DFT results

Crystal, Case, Theory, Remark, Spin moment integrated in the departing fragment's atomic spheres at 313.66 fs [μ_B], Spin moment integrated in the departing fragment's atomic spheres at 351 fs [μ_B]
reconstructed bare monoclinic HfO2(001) with 11.4 nm⁻² of O sites then each taken by 2 F, "recoil ejection of HfF from the surface, kick along the outward normal to the group HfF as a whole with ligands that it shared with its neighbours, which has 3 Hf-O, 3 Hf-F and 1 F-Hf bonds to the surface and whose Hf lies 1.41 Å below the highest atom, 1.06 nm² cell at 0 K, one trajectory after a recoil of 22.13 eV, the departing fragment being the kicked atoms with any ligands that hung on them, less any that have broken away", r2SCAN molecular dynamics, "may be off, as the trajectory didn't conserve energy well", 0.00, 0.00